{"compound": "Hf at an Zr site in a-Ni50Zr50", "system": "site-averaged", "method": "PBEsol on r²SCAN geometries", "remark": "not checked against measurements; a learned potential made the glass; only 2 sites gave a value; sites were chosen for an easy hop of the host's atom", "binding energy to a neighbouring Zr vacancy (positive if they attract) [eV]": -0.04, "barrier to hop into a neighbouring Zr vacancy [eV]": 0.23}
{"compound": "Ag on Zr's site in amorphous Ru50Zr50", "system": "mean over sites", "method": "r²SCAN", "remark": "not checked against measurements; a learned potential made the glass; only 1 site gave a value; sites were chosen for an easy hop of the host's atom", "binding energy to a neighbouring Zr vacancy (positive if they attract) [eV]": -0.02}
{"compound": "Zr-site V in amorphous Cu50Zr50", "system": "site-averaged", "method": "r²SCAN", "remark": "not checked against measurements; a learned potential made the glass; only 1 site gave a value; sites were chosen for an easy hop of the host's atom", "binding energy to a neighbouring Zr vacancy (positive if they attract) [eV]": -0.23, "barrier to hop into a neighbouring Zr vacancy [eV]": 0.79}
{"compound": "Re at an Zr site in a-Ni50Zr50", "system": "site-averaged", "method": "r²SCAN", "remark": "not checked against measurements; a learned potential made the glass; some hops differ from the host atom's; only 1 site gave a value; sites were chosen for an easy hop of the host's atom", "binding energy to a neighbouring Zr vacancy (positive if they attract) [eV]": -0.12}